We ran optPBE-vdW on As_Si in zinc metasilicate ilmenite (1/8 substitution) and found that its substitution energy E_sub is 5.93 eV. When Ag_Sc in Sc4C3 (space group I-43d) (1/16 substitution) is calculated with r2SCAN meta-GGA, the substitution energy E_sub is 4.23 eV. We ran r2SCAN+D3(BJ) on Ga_Zn in Cu2ZnO4 (space group I4_1/amd) (1/4 substitution) (remark: not the ground state) and found that its substitution energy E_sub is -1.63 eV. We ran rVV10 on Pt_Ag in MgY2Ag (space group Fm-3m) (1/8 substitution) and found that its substitution energy E_sub is -1.83 eV. We ran DFT (PBEsol) on Sc_Nb (6-fold site) in NbSeO5 (space group P1) (1/4 substitution) and found that its substitution energy E_sub is 0.39 eV. We ran HSE06 hybrid DFT on La_Ta in anti-CdI2-type tantalum hemicarbide (1/18 substitution) and found that its substitution energy E_sub is 5.11 eV. We ran AM05 on Hf_Cu in CuPN2 (space group I-42d) (1/10 substitution) (remark: doubtful: it includes the strain energy of another functional's geometry) and found that its substitution energy E_sub is 2.65 eV. When Zr_Hf (site 1 of 4) in TiHf4NbC6 (space group P3m1) (1/16 substitution) is calculated with MACE-MPA-0 (machine-learned potential), the substitution energy E_sub is 0.37 eV.